Simulation summary

Task: estimate the HSE06 result for Ca substituting for Si (CaSi) in 4H-SiC (polytype 4H, quasicubic (k) Si lattice site, defect charge +1, total spin 3/2, point group ≈ Cs) (remark: a state with opposed spins is lower; the ground state is unsure).
Answer: net spin on all the C atoms 2.71 electrons, net spin on all the Ca atoms 0.22 electrons and net spin on all the Si atoms 0.07 electrons

Q: What does rev-vdW-DF2 give for the band of the Mo-Cl stretch of Cl bonded to two Co and Mo (one mode per cell) at the reacting site after the step MoCl5 → MoCl4* + Cl* on uncovered (0001) face of cobalt (cell area 0.8 nm²) (remark: the product may have lower forms)?
A: The mean length of the stretching bonds is 2.404 Å.

Task: estimate the HSE06-D3//r2SCAN+rVV10 result for AlMe2(OiPr) adsorbed on Si(111), with one Cl on each top Si atom (associative (non-dissociative) adsorption at 0.87 nm⁻²) (remark: not checked against measurements; counts from the monomer, though the vapour can be largely dimers; at best metastable, as a reacted form is lower in r2SCAN+rVV10).
Answer: adsorption energy (negative if bound) -0.53 eV

Task: estimate the ωB97X-D3(BJ) result for gaseous AlMe2(PH3)⁻ (singlet, in loosely held pieces, anion of: dimethyl(phosphine)aluminium).
Answer: shortest Al-C distance 2.044 Å and Al-P distance 4.772 Å

Task: estimate the r2SCAN+rVV10 result for the reaction Si-OH + CH3OH → Si-OCH3 + H2O of one molecule with one Si-OH bond in Si$_{36}$O$_{75}$H$_{6}$ model of amorphous SiO$_{2}$ with a 1:6 OH-to-Si ratio (at one 1.61 Å bond picked for a low transition state, with the attacked Si bonded to 4 O, and the leaving O to 1 H and 1 Si at an angle of 121° to the bond, with the molecule beside it, before it reacts) (remark: the glass is a bond-switching model).
Answer: Bader charge of the attacked Si 3.25 e, Bader charge of the leaving O -1.46 e, Bader charge of the molecule's O -1.18 e and Bader charge of the transferred H 0.62 e

Q: What does PBEsol give for wurtzite-type Al$_{0.67}$Sc$_{0.33}$N doped with silicon on 2.08% of the cation sites and carbon on 2.08% of the anion sites (zero stress, single Al$_{31}$Sc$_{16}$SiCN$_{47}$ SQS, homogeneous polarization switching via the nonpolar h-BN-like phase) (remark: the same calculation in r2SCAN+rVV10 missed its lab check; real films switch at far lower fields)?
A: The intrinsic coercive field from the path's steepest slope (forward) is 9.5 MV/cm and the intrinsic coercive field from the path's steepest slope (backward) is 9.9 MV/cm.

Task: estimate the r²SCAN result for the In vacancy adjacent to Si substituting for In (VIn–SiIn) in CuAu-type InGaAs$_{2}$ (-2 charge state, (001) monolayer superlattice of In and Ga planes approximating the largely random alloy).
Answer: Bader charge of As (one atom 1.2 Å from the defect's centre) -0.56 e, Bader charge of As (one atom 3.0 Å from the defect's centre) -0.50 e, Bader charge of As (one atom 3.1 Å from the defect's centre) -0.51 e, Bader charge of As (mean over 2 atoms 3.2 Å from the defect's centre) -0.76 e, Bader charge of Ga (mean over 2 atoms 3.4 Å from the defect's centre) 0.65 e and Bader charge of Ga (mean over 2 atoms 3.5 Å from the defect's centre) 0.63 e

Q: What does HISS give for O_i in a-Ga-Zn-O (Ga:Zn = 1:1) (remark: a learned potential made the glass; not checked against measurements, and a related check on crystals missed)?
A: The standard deviation over sites of the transition level (0/-2) is 0.23 eV and the standard deviation over sites of the transition level above valence band (0/-2) is 0.24 eV.